Relaxed structures from a DFT study of Al on Cd's site at the Cd core of the 30° Shockley partial in CdTe (F-43m)

They can include metastable forms and reference structures, such as a clean host or a free molecule. Learned potentials proposed many of the starting structures, and made any amorphous part.

The defect in the dipole's cell (AlCd287Te288, charge +1), relaxed in r2SCAN:
576
Lattice="24.8616 -22.7179 1.0841 23.4425 22.7179 -1.3517 0 0 18.5481" pbc="T T T"
Cd 33.185 11.872 -0.669
Cd 17.083 11.753 -0.555
Te 17.12 14.618 -0.552
Cd 22.478 8.004 -0.455
Cd 30.535 8.031 -0.548
Te 22.475 10.846 -0.49
Te 30.536 10.848 -0.529
Cd 25.146 11.807 -0.492
Te 25.173 14.642 -0.463
Cd 19.812 15.551 -0.474
Cd 27.853 15.608 -0.505
Te 27.882 7.101 -0.45
Te 19.877 18.404 -0.391
Te 27.897 18.438 -0.42
Cd 22.575 19.371 -0.372
Te 25.352 3.302 -0.319
Te 33.192 3.378 -0.302
Te 30.875 -0.516 -0.144
Cd 17.452 0.373 -0.051
Cd 25.524 0.467 -0.145
Cd 33.47 0.511 -0.083
Te 20.362 -4.249 0.13
Cd 31.102 -3.371 0.107
Cd 23.019 -3.311 0.062
Te 36.617 -4.204 0.205
Te 17.767 -8.036 0.344
Cd 36.598 -7.1 0.322
Cd 15.046 -3.248 0.345
Cd 12.42 -7.076 0.613
Cd 39.333 -3.398 0.606
Te 9.74 -8.041 0.733
Te 12.402 -4.284 0.687
Cd 7.136 -3.283 0.848
Te 39.6 -0.514 0.909
Te 47.583 -0.502 0.856
Cd 44.941 0.467 0.917
Te 7.23 -0.452 0.962
Cd 4.596 0.498 1.088
Te 4.868 3.331 1.326
Cd 7.593 4.25 1.338
Cd 39.974 4.384 1.316
Te 7.653 7.104 1.442
Te 39.931 7.181 1.404
Cd 37.252 0.747 1.566
Te 13.122 3.178 1.615
Te 37.257 3.505 1.625
Cd 10.371 7.973 1.554
Cd 34.56 8.094 1.628
Te 34.508 10.897 1.643
Cd 13.067 11.782 1.641
Te 15.761 7.034 1.733
Cd 15.78 4.166 1.782
Te 31.905 6.936 1.799
Cd 18.437 7.973 1.819
Te 18.441 10.832 1.772
Te 26.5 10.873 1.829
Cd 21.119 11.776 1.827
Cd 29.17 11.829 1.775
Te 21.153 14.623 1.846
Te 29.185 14.651 1.807
Te 21.277 3.299 1.934
Al 31.939 4.288 1.877
Te 23.851 7.08 1.874
Cd 26.501 8.049 1.861
Cd 23.836 15.582 1.859
Te 23.893 18.422 1.941
Cd 26.582 19.397 1.906
Cd 13.595 0.308 1.985
Te 29.472 3.354 1.953
Cd 23.931 4.245 1.966
Te 34.884 -0.503 2.208
Te 26.909 -0.449 2.189
Cd 21.511 0.471 2.173
Cd 29.563 0.459 2.168
Te 18.879 -0.489 2.261
Cd 24.398 -18.447 2.441
Te 32.495 -4.268 2.443
Te 24.4 -4.239 2.384
Cd 27.064 -3.299 2.373
Te 21.706 -19.422 2.513
Te 24.47 -15.61 2.527
Cd 27.16 -14.661 2.501
Te 27.176 -11.816 2.524
Cd 29.864 -10.891 2.541
Te 21.791 -8.02 2.543
Te 29.851 -8.037 2.496
Cd 24.462 -7.078 2.485
Cd 35.187 -3.4 2.496
Cd 19.006 -3.313 2.454
Cd 19.185 -14.61 2.62
Te 35.245 -11.872 2.622
Cd 21.829 -10.848 2.567
Cd 32.539 -7.14 2.552
Te 16.37 -4.293 2.628
Te 19.149 -11.796 2.664
Te 37.943 -8.055 2.656
Cd 16.415 -7.102 2.67
Cd 13.754 -10.868 2.847
Cd 40.642 -7.165 2.85
Te 13.746 -8.059 2.912
Te 40.697 -4.294 2.924
Cd 43.414 -3.373 3.014
Cd 11.124 -3.279 3.031
Cd 8.413 -7.076 3.058
Te 8.441 -4.262 3.147
Te 43.59 -0.522 3.225
Cd 40.986 0.512 3.238
Te 11.188 -0.476 3.323
Cd 8.577 0.532 3.262
Te 3.263 -0.479 3.399
Cd 0.617 0.478 3.451
Te 41.172 3.316 3.626
Te 8.947 3.341 3.663
Cd 38.612 8.133 3.738
Cd 11.718 4.172 3.864
Cd 35.858 4.444 3.919
Te 11.701 7.042 3.896
Te 35.91 7.227 3.946
Cd 14.396 7.95 4.049
Te 14.405 10.828 3.975
Cd 33.184 11.871 3.974
Te 17.218 3.279 4.145
Te 33.209 3.398 4.059
Cd 30.532 8.025 4.139
Te 30.536 10.842 4.067
Cd 17.088 11.759 4.088
Te 17.123 14.622 4.088
Cd 27.853 15.61 4.132
Cd 19.883 4.22 4.242
Te 19.815 7.067 4.152
Te 27.877 7.092 4.174
Cd 22.483 8.01 4.193
Te 22.476 10.851 4.15
Cd 25.147 11.81 4.153
Te 25.173 14.644 4.175
Cd 19.815 15.554 4.167
Te 19.877 18.406 4.249
Te 27.898 18.44 4.214
Te 25.345 3.298 4.276
Cd 27.979 4.28 4.295
Cd 22.575 19.371 4.268
Te 14.906 -0.506 4.496
Te 22.884 -0.478 4.5
Te 30.871 -0.504 4.514
Cd 25.527 0.467 4.503
Cd 33.463 0.521 4.463
Cd 17.526 0.468 4.583
Cd 28.407 -18.446 4.734
Te 28.424 -4.256 4.702
Cd 31.102 -3.363 4.748
Cd 23.027 -3.311 4.698
Te 25.705 -19.406 4.755
Cd 20.425 -18.435 4.841
Te 28.488 -15.602 4.817
Cd 31.191 -14.678 4.849
Cd 23.155 -14.648 4.85
Cd 25.834 -10.873 4.841
Te 25.809 -8.031 4.806
Cd 28.486 -7.108 4.806
Te 20.374 -4.258 4.77
Te 36.62 -4.212 4.848
Te 20.469 -15.608 4.93
Te 23.153 -11.814 4.882
Te 31.213 -11.822 4.862
Cd 33.914 -10.928 4.942
Te 33.915 -8.052 4.878
Cd 20.436 -7.082 4.864
Cd 15.029 -3.282 4.945
Cd 17.808 -10.853 4.991
Te 17.772 -8.04 4.982
Cd 36.598 -7.107 4.962
Te 15.122 -11.782 5.151
Cd 12.422 -7.085 5.247
Cd 39.334 -3.393 5.244
Te 12.396 -4.283 5.344
Te 9.739 -8.039 5.367
Cd 7.139 -3.287 5.476
Te 39.59 -0.509 5.549
Te 47.579 -0.502 5.495
Te 7.246 -0.455 5.586
Cd 44.937 0.467 5.556
Cd 4.609 0.499 5.724
Cd 12.493 0.299 5.824
Cd 39.916 4.376 5.947
Te 4.878 3.331 5.964
Cd 7.609 4.244 5.996
Te 39.926 7.176 6.044
Te 7.659 7.1 6.087
Cd 37.232 0.751 6.185
Te 13.036 3.165 6.183
Te 37.197 3.512 6.238
Cd 10.381 7.953 6.237
Cd 34.558 8.154 6.282
Te 34.54 10.952 6.284
Cd 13.063 11.786 6.281
Cd 15.746 4.071 6.44
Te 15.738 6.97 6.376
Te 31.918 7.128 6.439
Te 18.433 10.811 6.411
Cd 29.185 11.811 6.396
Te 29.186 14.638 6.435
Cd 31.898 4.324 6.507
Te 23.865 7.075 6.508
Cd 18.405 7.947 6.461
Cd 26.52 8.036 6.51
Te 26.51 10.864 6.462
Cd 21.111 11.764 6.469
Te 21.151 14.615 6.485
Cd 23.833 15.579 6.498
Cd 26.584 19.396 6.544
Te 21.294 3.301 6.57
Te 29.306 3.278 6.603
Cd 23.956 4.238 6.592
Te 23.894 18.42 6.579
Te 26.87 -0.499 6.832
Te 34.844 -0.475 6.804
Cd 29.511 0.447 6.832
Cd 21.524 0.47 6.807
Te 18.891 -0.477 6.891
Te 24.383 -4.259 7.024
Cd 27.048 -3.337 7.017
Cd 24.394 -18.447 7.078
Cd 27.158 -14.659 7.135
Te 29.85 -8.035 7.129
Cd 24.453 -7.096 7.124
Te 32.493 -4.266 7.079
Cd 35.175 -3.362 7.117
Cd 18.997 -3.305 7.073
Te 21.703 -19.423 7.151
Te 24.468 -15.61 7.162
Te 27.175 -11.815 7.159
Cd 21.824 -10.857 7.206
Cd 29.862 -10.889 7.174
Te 21.782 -8.03 7.184
Cd 32.538 -7.136 7.183
Cd 19.179 -14.618 7.259
Te 35.246 -11.885 7.271
Te 19.145 -11.803 7.302
Te 37.942 -8.053 7.297
Cd 16.427 -7.075 7.3
Te 16.363 -4.272 7.258
Cd 13.784 -10.836 7.486
Cd 40.642 -7.162 7.488
Te 13.761 -8.033 7.551
Te 40.695 -4.291 7.564
Cd 8.409 -7.079 7.697
Cd 43.411 -3.37 7.653
Cd 11.086 -3.22 7.662
Te 8.426 -4.267 7.784
Te 43.585 -0.519 7.864
Cd 8.644 0.425 7.9
Cd 40.98 0.515 7.877
Te 3.266 -0.48 8.03
Cd 0.619 0.478 8.086
Te 11.234 -0.49 8.153
Te 8.931 3.279 8.312
Te 41.153 3.322 8.25
Cd 38.603 8.13 8.377
Cd 11.705 4.029 8.524
Te 11.71 6.948 8.549
Cd 35.852 4.425 8.602
Te 35.914 7.216 8.578
Te 14.4 10.818 8.609
Cd 33.183 11.883 8.613
Cd 14.378 7.939 8.673
Te 30.526 10.887 8.724
Cd 17.084 11.753 8.723
Te 17.12 14.618 8.725
Te 17.21 3.23 8.787
Te 33.279 3.323 8.802
Te 19.815 7.054 8.781
Te 27.892 7.086 8.819
Cd 22.486 7.998 8.824
Cd 30.539 8.071 8.765
Te 22.482 10.842 8.784
Cd 25.155 11.803 8.785
Te 25.177 14.638 8.809
Cd 19.813 15.552 8.803
Cd 27.857 15.604 8.762
Te 25.309 3.293 8.934
Cd 19.861 4.203 8.865
Cd 27.949 4.259 8.922
Te 19.876 18.405 8.885
Te 27.899 18.435 8.85
Cd 22.574 19.372 8.904
Te 14.869 -0.553 8.962
Te 22.87 -0.484 9.143
Te 30.881 -0.517 9.148
Cd 25.514 0.463 9.141
Cd 33.486 0.515 9.139
Cd 17.453 0.375 9.221
Te 28.422 -4.271 9.342
Cd 23.015 -3.316 9.336
Te 25.703 -19.406 9.391
Cd 28.405 -18.448 9.366
Te 25.808 -8.038 9.443
Cd 28.486 -7.119 9.445
Te 20.358 -4.252 9.403
Cd 31.097 -3.364 9.387
Cd 20.409 -18.438 9.473
Te 28.483 -15.602 9.452
Cd 23.155 -14.653 9.488
Cd 31.182 -14.672 9.481
Te 23.153 -11.82 9.519
Te 31.21 -11.816 9.497
Cd 25.834 -10.879 9.479
Te 33.913 -8.04 9.513
Cd 20.432 -7.075 9.503
Te 36.612 -4.197 9.472
Te 20.469 -15.611 9.568
Cd 33.908 -10.91 9.571
Cd 17.81 -10.848 9.628
Te 17.769 -8.034 9.617
Cd 36.595 -7.091 9.595
Cd 15.047 -3.243 9.617
Te 15.128 -11.782 9.791
Cd 12.423 -7.07 9.887
Cd 39.327 -3.389 9.881
Te 9.742 -8.028 10.005
Te 12.403 -4.278 9.96
Cd 7.137 -3.283 10.12
Te 47.58 -0.501 10.131
Te 7.231 -0.452 10.235
Te 39.59 -0.508 10.188
Cd 44.937 0.468 10.193
Cd 4.596 0.498 10.362
Te 4.868 3.331 10.6
Cd 7.593 4.251 10.611
Cd 39.947 4.38 10.598
Te 7.653 7.105 10.715
Te 39.933 7.179 10.68
Cd 37.236 0.757 10.846
Cd 10.371 7.974 10.827
Te 13.127 3.18 10.89
Te 37.238 3.514 10.909
Cd 34.544 8.143 10.901
Te 34.539 10.946 10.918
Cd 13.065 11.789 10.915
Te 15.764 7.035 11.008
Te 18.446 10.83 11.046
Cd 29.174 11.839 11.048
Cd 15.786 4.167 11.057
Cd 31.94 4.293 11.142
Te 23.862 7.076 11.149
Te 31.912 7.111 11.064
Cd 18.442 7.971 11.094
Cd 26.523 8.034 11.134
Te 26.509 10.864 11.102
Cd 21.126 11.772 11.101
Te 21.157 14.621 11.119
Te 29.186 14.662 11.08
Cd 23.841 15.58 11.132
Te 21.27 3.298 11.208
Te 29.32 3.287 11.235
Cd 23.927 4.239 11.24
Te 23.896 18.42 11.214
Cd 26.586 19.393 11.18
Cd 13.601 0.31 11.262
Cd 21.509 0.47 11.447
Cd 29.517 0.459 11.446
Te 18.876 -0.486 11.535
Te 26.876 -0.497 11.464
Te 34.864 -0.494 11.474
Cd 27.047 -3.335 11.649
Cd 24.388 -18.449 11.715
Te 24.382 -4.26 11.658
Te 32.496 -4.273 11.716
Cd 19.009 -3.309 11.728
Te 21.693 -19.421 11.785
Te 24.467 -15.612 11.801
Cd 27.158 -14.663 11.775
Te 27.174 -11.819 11.798
Cd 21.827 -10.856 11.842
Cd 29.863 -10.895 11.815
Te 21.784 -8.03 11.816
Te 29.85 -8.041 11.77
Cd 24.455 -7.096 11.759
Cd 32.537 -7.141 11.825
Cd 35.181 -3.373 11.76
Cd 19.183 -14.614 11.895
Te 35.244 -11.87 11.896
Te 19.149 -11.799 11.938
Te 37.938 -8.046 11.931
Cd 16.426 -7.09 11.944
Te 16.373 -4.283 11.902
Cd 13.781 -10.84 12.121
Cd 40.639 -7.162 12.124
Te 13.758 -8.036 12.187
Te 40.691 -4.291 12.199
Cd 8.415 -7.069 12.332
Cd 43.409 -3.371 12.289
Cd 11.126 -3.274 12.305
Te 8.442 -4.255 12.421
Te 43.585 -0.52 12.502
Cd 8.578 0.532 12.535
Cd 40.981 0.517 12.51
Te 11.19 -0.472 12.595
Te 3.264 -0.483 12.672
Cd 0.62 0.477 12.724
Te 8.948 3.342 12.936
Te 41.161 3.32 12.908
Cd 38.601 8.129 13.008
Cd 11.719 4.174 13.137
Cd 35.854 4.423 13.243
Te 11.701 7.043 13.17
Te 35.912 7.215 13.204
Te 14.405 10.83 13.246
Cd 33.184 11.886 13.24
Cd 14.396 7.951 13.321
Te 17.222 3.281 13.422
Te 19.82 7.067 13.427
Cd 30.538 8.072 13.369
Te 22.484 10.848 13.424
Te 30.527 10.889 13.362
Cd 17.089 11.759 13.359
Cd 25.157 11.807 13.422
Te 17.123 14.622 13.36
Te 25.177 14.642 13.449
Cd 19.816 15.553 13.438
Cd 27.858 15.606 13.412
Te 33.281 3.327 13.498
Cd 19.89 4.22 13.523
Cd 27.949 4.26 13.531
Te 27.892 7.087 13.453
Cd 22.492 8.005 13.464
Te 19.878 18.405 13.52
Te 27.901 18.438 13.49
Cd 22.576 19.37 13.54
Te 25.309 3.294 13.571
Te 14.907 -0.501 13.774
Te 22.874 -0.484 13.775
Te 30.882 -0.517 13.773
Cd 25.517 0.465 13.765
Cd 33.485 0.517 13.784
Cd 17.528 0.471 13.859
Te 25.704 -19.407 14.025
Cd 28.405 -18.446 14.007
Te 20.371 -4.261 14.045
Te 28.421 -4.27 13.976
Cd 31.097 -3.362 14.015
Cd 23.023 -3.315 13.972
Cd 20.415 -18.436 14.117
Te 28.488 -15.601 14.091
Cd 23.154 -14.651 14.125
Cd 31.19 -14.678 14.123
Te 31.212 -11.821 14.137
Cd 25.833 -10.878 14.117
Te 25.806 -8.037 14.081
Cd 20.437 -7.085 14.139
Cd 28.484 -7.117 14.081
Te 36.607 -4.194 14.124
Te 20.469 -15.609 14.206
Te 23.152 -11.818 14.158
Cd 33.914 -10.926 14.216
Te 33.915 -8.05 14.152
Cd 36.592 -7.09 14.235
Cd 15.032 -3.277 14.221
Cd 17.812 -10.854 14.266
Te 17.774 -8.041 14.257
Te 15.128 -11.784 14.426
Cd 12.425 -7.077 14.522
Cd 39.325 -3.391 14.518
Te 9.742 -8.024 14.643
Te 12.399 -4.275 14.62
Cd 7.14 -3.286 14.752
Te 39.583 -0.506 14.822
Te 47.582 -0.503 14.768
Cd 44.94 0.466 14.828
Te 7.248 -0.454 14.86
Cd 4.61 0.499 14.996
Cd 12.491 0.3 15.098
Te 4.878 3.331 15.235
Cd 39.929 4.381 15.245
Cd 7.609 4.244 15.268
Te 39.927 7.179 15.316
Te 7.659 7.1 15.361
Cd 37.239 0.762 15.495
Te 13.035 3.166 15.457
Cd 10.381 7.954 15.51
Cd 34.556 8.156 15.516
Te 34.54 10.954 15.55
Te 37.21 3.519 15.577
Te 15.738 6.97 15.648
Cd 13.062 11.789 15.552
Cd 15.745 4.071 15.713
Te 31.916 7.131 15.692
Cd 18.404 7.947 15.732
Te 18.433 10.811 15.683
Te 26.51 10.867 15.743
Cd 21.111 11.764 15.737
Cd 29.185 11.814 15.699
Te 29.186 14.641 15.725
Cd 31.901 4.329 15.778
Te 23.867 7.076 15.789
Cd 26.522 8.041 15.759
Te 21.151 14.615 15.757
Cd 23.834 15.578 15.769
Cd 26.585 19.395 15.817
Te 21.296 3.302 15.858
Te 29.31 3.277 15.863
Cd 23.958 4.24 15.893
Te 23.896 18.419 15.852
Te 26.871 -0.498 16.097
Te 34.854 -0.46 16.145
Cd 29.513 0.445 16.065
Cd 21.525 0.471 16.082
Te 18.892 -0.478 16.169
Te 24.382 -4.259 16.299
Te 32.496 -4.265 16.349
Cd 18.998 -3.305 16.349
Cd 27.048 -3.337 16.284
Te 21.707 -19.423 16.421
Cd 24.398 -18.446 16.35
Te 24.47 -15.61 16.437
Cd 27.159 -14.659 16.41
Te 27.176 -11.815 16.435
Cd 29.863 -10.888 16.45
Te 29.851 -8.034 16.407
Cd 24.453 -7.095 16.397
Cd 35.176 -3.352 16.409
Cd 19.181 -14.616 16.533
Te 35.246 -11.883 16.545
Cd 21.824 -10.856 16.481
Te 21.782 -8.03 16.46
Cd 32.539 -7.134 16.457
Te 16.364 -4.273 16.534
Te 19.145 -11.802 16.58
Te 37.941 -8.05 16.565
Cd 16.428 -7.075 16.573
Cd 13.785 -10.836 16.754
Te 13.762 -8.033 16.825
Cd 40.642 -7.162 16.759
Te 40.696 -4.291 16.833
Cd 43.414 -3.372 16.924
Cd 11.086 -3.219 16.938
Cd 8.409 -7.078 16.974
Te 8.427 -4.266 17.061
Te 43.591 -0.522 17.137
Cd 40.986 0.51 17.14
Cd 8.644 0.425 17.176
Te 3.268 -0.481 17.304
Te 11.234 -0.489 17.429
Cd 0.622 0.477 17.359
Te 41.18 3.314 17.53
Te 8.929 3.279 17.585
Cd 38.605 8.128 17.647
Cd 11.702 4.03 17.797
Te 11.709 6.948 17.823
Te 35.9 7.22 17.835
Cd 35.838 4.439 17.913
Cd 14.377 7.938 17.944
Te 14.399 10.817 17.879
Te 17.206 3.228 18.064
Cd 19.854 4.204 18.144
Te 19.811 7.055 18.056
Te 14.869 -0.558 18.238
Cd 27.984 4.286 18.153
Te 22.881 -0.477 18.419
Cd 28.407 -18.448 18.639
Te 28.423 -4.261 18.616
Te 25.706 -19.406 18.663
Cd 20.431 -18.435 18.748
Te 28.485 -15.602 18.726
Te 25.809 -8.033 18.719
Cd 28.486 -7.112 18.72
Te 20.472 -15.609 18.842
Cd 31.183 -14.672 18.756
Cd 23.157 -14.65 18.762
Te 23.155 -11.816 18.795
Te 31.211 -11.816 18.772
Cd 25.836 -10.874 18.755
Cd 33.908 -10.91 18.846
Te 33.913 -8.039 18.787
Cd 20.431 -7.074 18.778
Cd 17.804 -10.849 18.904
Te 15.119 -11.786 19.065
